r2SCAN+rVV10 run on ZnCe₄Se₃ (space group Pm-3m) finished: volume = 27.4 Å³/atom
DFT-r2SCAN run on Au₂CuHf (space group Pmmn) finished: volume = 16.8 Å³/atom
r2SCAN+U run on WAmRa₂O₆ (space group Fm-3m) finished: volume = 16.1 Å³/atom
r2SCAN+rVV10 run on C10H18FN7STe (space group P-1) finished: volume = 10.0 Å³/atom